Simulation summary

| Compound | Case | Method | Remark | Result |
|---|---|---|---|---|
| unsupported 5-cation-layer Hf₀.₅Zr₀.₅O₂ (211) slab cleaved from the antipolar Pbca phase | indexed on a 10.0 × 5.2 × 5.1 Å cell, Hf and Zr in alternate planes, at +3% biaxial strain, bare | r2SCAN+rVV10 | this method missed its lab check; it may have no barrier to the lower form; only metastable | change from the bulk in the spacing between cation layers 1 and 2 (counted from the face with the higher vacuum level) -0.3 %; change from the bulk in the spacing between cation layers 2 and 3 (counted from the face with the higher vacuum level) -1.7 %; change from the bulk in the spacing between cation layers 3 and 4 (counted from the face with the higher vacuum level) -1.7 %; change from the bulk in the spacing between cation layers 4 and 5 (counted from the face with the higher vacuum level) -0.2 % |
| freestanding (110)-oriented tetragonal HfO₂ (P42/nmc) thin film with a thickness of 8 cation layers | indexed on a 3.6 × 3.6 × 5.2 Å cell, in-plane lattice relaxed, with areas as cut, bare | r2SCAN+rVV10 | this method missed its lab check | change from the bulk in the spacing between cation layers 1 and 2 (counted from the face with the higher vacuum level) 3.5 %; change from the bulk in the spacing between cation layers 2 and 3 (counted from the face with the higher vacuum level) 2.2 %; change from the bulk in the spacing between cation layers 3 and 4 (counted from the face with the higher vacuum level) 1.0 %; change from the bulk in the spacing between cation layers 4 and 5 (counted from the face with the higher vacuum level) 0.8 %; change from the bulk in the spacing between cation layers 5 and 6 (counted from the face with the higher vacuum level) 1.3 %; change from the bulk in the spacing between cation layers 6 and 7 (counted from the face with the higher vacuum level) 1.7 % |
| a free-standing (0001) film of 6 cation layers cut from wurtzite (P63mc) AlN | 2×2 cell, with 1 × (NH2⁻ added on the positive face and H⁺ added on the negative face) per 33 Å² cell | r2SCAN+rVV10 | not checked against measurements; without spin, though a triplet is lower in r2SCAN+rVV10; it may have no barrier to the lower form; only metastable | change from the bulk in the spacing between cation layers 1 and 2 (counted from the polarization's positive face) -3.1 %; change from the bulk in the spacing between cation layers 2 and 3 (counted from the polarization's positive face) -1.1 %; change from the bulk in the spacing between cation layers 3 and 4 (counted from the polarization's positive face) -2.0 %; change from the bulk in the spacing between cation layers 4 and 5 (counted from the polarization's positive face) -1.8 %; change from the bulk in the spacing between cation layers 5 and 6 (counted from the polarization's positive face) -2.4 % |
| Pbcn ZrO₂ (100) slab in vacuum (6 cation layers) | indexed on a 5.0 × 5.6 × 5.2 Å cell, with 1 × (O replaced by 2 F) on each face per 29 Å² cell | r2SCAN+rVV10 | not checked against measurements; the Pbcn crystal isn't quite a minimum | change from the bulk in the spacing between cation layers 1 and 2 (counted from the surface, mean of both faces) -6.0 %; change from the bulk in the spacing between cation layers 2 and 3 (counted from the surface, mean of both faces) 3.2 %; change from the bulk in the spacing between cation layers 3 and 4 (counted from the surface, mean of both faces) -5.0 % |
| unsupported (100) thin film of fluorite-structured CeO₂ (Fm-3m) with 6 cation layers | with 1 × (O replaced by 2 Cl) on each face per 29 Å² cell | r2SCAN+rVV10 | not checked against measurements | change from the bulk in the spacing between cation layers 1 and 2 (counted from the surface, mean of both faces) -1.0 %; change from the bulk in the spacing between cation layers 2 and 3 (counted from the surface, mean of both faces) 0.2 %; change from the bulk in the spacing between cation layers 3 and 4 (counted from the surface, mean of both faces) 0.0 % |